{"formula": "pristine Ni(111)", "case": "ordered monolayer of the thiol C11H24OS (R-SH → RS* + ½ H2, R = 11-hydroxyundecyl), 5.5 × 10¹⁴ molecules/cm², 2 per cell", "xc": "optB88-vdW on rev-vdW-DF2 geometries", "remark": "not checked against measurements; uncertain by about 0.2 μB", "spin moment of the ferromagnetic slab after coating minus that before [μB per molecule]": -0.3}